Computed values

formula  symmetry  system  method  remark  result
trigonal Mo4Cr4CN7  P3m1  +1% biaxial strain parallel to (0001)  DFT-PBE  doubtful  density of states within about 0.4 eV of the Fermi level 0.599 states/eV per atom; energy relative to the unstrained cell 3.755 meV/atom; mean in-plane stress, positive in tension 6.434 GPa
hexagonal Ta2NbN3  P-62m  -1.5% biaxial strain parallel to (0001)  DFT-r2SCAN  -  density of states within about 0.4 eV of the Fermi level 0.059 states/eV per atom
trigonal Ta2WMoSe8  P3m1  -  DFT (LDA)  -  density of states within about 0.4 eV of the Fermi level 0.358 states/eV per atom
tetragonal Mg14CuMnO16  P4/mmm  (001) in-plane biaxial strain of -2.4%, no out-of-plane cell relaxation  DFT-PBEsol  -  density of states within about 0.4 eV of the Fermi level 0.108 states/eV per atom; spin polarisation near the Fermi level 24.94 %; largest spin moment on one atom 3.998 μB
rhombohedral MgNi4S6  R-3  uniaxial [0001] strain of -1%  DFT-PBEsol  -  density of states within about 0.4 eV of the Fermi level 0.583 states/eV per atom; energy relative to the unstrained cell 0.517 meV/atom; uniaxial stress, positive in tension -1.101 GPa
tetragonal MoTi3Nb2N6  P4/mmm  -  rev-vdW-DF2  -  density of states within about 0.4 eV of the Fermi level 0.527 states/eV per atom
rhombohedral Ti6NbN7  R-3m  3 GPa  DFT-PBE  -  density of states within about 0.4 eV of the Fermi level 0.428 states/eV per atom
tetragonal Cr3P  I-42m  -1% biaxial strain parallel to (110)  PW91  -  density of states within about 0.4 eV of the Fermi level 1.011 states/eV per atom